First-principles data

| compound | space group | method | remark | result |
|---|---|---|---|---|
| SrPb3Sn2Se6 | C2/m | r2SCAN+rVV10 | - | E_form -0.87 eV atom⁻¹ |
| CeMnSbO | P4/nmm, no. 129 | DFT-r2SCAN | - | mass density 6.56 g/cm3 |
| Li3AmO4 | I4/mmm, no. 139 | r2SCAN shifted to the HSE06 gap | - | refractive index for 589 nm light polarised normal to the c axis 2.09; n (E ∥ c, λ = 589 nm) 2.28 |
| Ag2BiSnTe4 | P2/m, no. 10 | r2SCAN+rVV10 | metallic, and in good metals electrons carry most of the heat | bulk modulus divided by modulus of rigidity 2.42; longitudinal sound velocity v_L 3.39 km/s; speed of sound (transverse waves) 1.75 km/s; mean acoustic wave velocity 1.96 km/s; θ_Debye 192 K; minimum lattice thermal conductivity κ_min 0.41 W m-1 K-1 |
| LaYMgGa | F-43m, no. 216 | DFT-r2SCAN | - | CIELAB lightness L* 81; colour parameter a* -3; b* coordinate in CIELAB colour space 1; chroma C* 4 |
| Ag5CuF8 | I-4, no. 82 | r2SCAN shifted to the HSE06 gap | - | long-wavelength refractive index 2.23; ε_∞ 4.97; 589 nm refractive index 1.59; long-wavelength birefringence 0.474; double refraction for 589 nm light 0.411; lowest photon energy with direct absorption coefficient α_dir ≥ 1 μm⁻¹ 1.85 eV |
| C14H19BF2O3 | P-1, no. 2 | r2SCAN+rVV10 | - | V/N 8.0 A^3/atom |
| Mn7SnN2 | P4/mmm, no. 123 | DFT-r2SCAN | - | magnetization M 0.26 Bohr magnetons per atom |
| MnFeNiSn | F-43m | DFT-r2SCAN | - | calculated band gap in the presence of spin-orbit coupling 0.00 eV |
| Sc2Se2S | C2/m, no. 12 | r2SCAN + spin-orbit coupling | - | spin-orbit split-off energy 0.35 eV; hole-band spin splitting 0.00 meV; valence-band spin-splitting strength α_v 0.00 eV Å; CB spin splitting 0.00 meV; conduction-band spin-splitting coefficient α 0.00 eV Å |
| SrCu5Si2 | Immm, no. 71 | DFT-r2SCAN | - | E_form -0.17 eV atom⁻¹ |
| YSc3Sb4 | Cmmm, no. 65 | r2SCAN+rVV10 | - | modulus of rigidity (G) 41.3 GPa; E-modulus 104 GPa; Poisson ratio (ν) 0.25; mass density 5.62 g/cm3; bulk modulus B 70.3 GPa; universal anisotropic index 1.1 |
| PrAuGe | P63mc, no. 186 | DFT-r2SCAN | - | mean Bader atomic volume of praseodymium 20.7 Å³; mean Bader atomic volume of gold 26.4 Å³; mean Bader atomic volume of germanium 22.5 Å³ |
| Zr6AsCl15 | Im-3m, no. 229 | r2SCAN shifted to the HSE06 gap | - | direct contribution to the absorption coefficient at 589 nm 57 per μm; theoretical maximum power conversion efficiency of a 0.5 μm thick solar cell from direct absorption 25.0 % |
| ZnGa2Al4 | R-3m | DFT-r2SCAN | - | EFG V_zz (Zn) -2.38 ×10²¹ V/m²; EFG asymmetry parameter η at the Zn site 0.00; abs(C_Q) for Zn 7.02 MHz; highest Zn NQR frequency 2.11 MHz; EFG V_zz (Ga) -3.27 ×10²¹ V/m²; EFG asymmetry parameter η at the Ga site 0.00 |
| K2Mn3S4 | P2/c | DFT-r2SCAN | - | splitting between the top valence band and the next same-spin band 0.20 eV |
| Zr3Ti13 | Amm2, no. 38 | DFT-r2SCAN | - | E_form 0.06 eV atom⁻¹ |
| Zr2VPdN | P4/mmm, no. 123 | DFT-r2SCAN | - | E_form -1.03 eV atom⁻¹ |
| LaZn4Ga3 | P4/mmm, no. 123 | DFT-r2SCAN | - | E_form -0.37 eV atom⁻¹ |
| Sc3Hf3MnSb2 | P-62m, no. 189 | DFT-r2SCAN | - | μ_0M 0.14 T; electron spin polarisation at ε_F 65 % |
| CaBi2O4 | C2/c, no. 15 | r2SCAN shifted to the HSE06 gap | - | long-wavelength refractive index 2.13; ε_∞ 4.53; 589 nm refractive index 2.21; long-wavelength birefringence 0.068; double refraction for 589 nm light 0.081; Abbe coefficient 18 |
| ZrTiS6 | Pm, no. 6 | r2SCAN+rVV10 | - | V/N 19.8 A^3/atom |
| Ca2Y3Pt2 | C2/m | DFT-r2SCAN | - | modulus of rigidity (G) 25.4 GPa; E-modulus 64.7 GPa; Poisson ratio (ν) 0.27; mass density 6.18 g/cm3; bulk modulus B 45.9 GPa; universal anisotropic index 0.39 |
| ScGe2 | I41/amd, no. 141 | DFT-r2SCAN | - | imaginary part of the dielectric constant due to interband transitions at 3 eV 16; imaginary part of the dielectric constant due to interband transitions at 5 eV 9.9 |
| CaAu11Sn | C2/m, no. 12 | DFT-r2SCAN | - | imaginary part of the dielectric constant due to interband transitions at 0.5 eV 108; imaginary part of the dielectric constant due to interband transitions at 0.75 eV 70; imaginary part of the dielectric constant due to interband transitions at 1 eV 47; imaginary part of the dielectric constant due to interband transitions at 1.25 eV 34; imaginary part of the dielectric constant due to interband transitions at 1.5 eV 23; imaginary part of the dielectric constant due to interband transitions at 2 eV 11 |
| LaMnSe3 | Pnma | DFT-r2SCAN | - | elastic tensor component C44 29.8 GPa; elastic tensor component C55 32.2 GPa; elastic tensor component C66 26.4 GPa |
| TaNbC2 | P4/mmm | DFT-r2SCAN | - | B_0 326 GPa |
| Ca3Rh3Zn8 | Immm | DFT-r2SCAN | - | resistivity–mean free path product along the worst axis 42.7 ×10⁻¹⁶ Ω m² |
| Sc4Pt3Ga | R-3m, no. 166 | DFT-r2SCAN | - | imaginary part of the dielectric constant due to interband transitions at 3 eV 7.3; imaginary part of the dielectric constant due to interband transitions at 5 eV 14 |
| IrIBr6 | C2/m | r2SCAN+rVV10 | - | N(E_F) 0.67 per eV per atom |
| TaMoCo4 | F-43m, no. 216 | DFT-r2SCAN | - | smallest cobalt–cobalt separation d_min 2.37 angstrom; shortest Ta–Co bond length 2.78 angstrom; shortest Mo–Co bond length 2.79 angstrom |
| La5Y3As8 | R-3m, no. 166 | r2SCAN+rVV10 | - | C_abs/V of a small sphere in water (400–700 nm) 11 μm²/μm³; C_abs/V of a small sphere in water (700–1350 nm) 4.4 μm²/μm³ |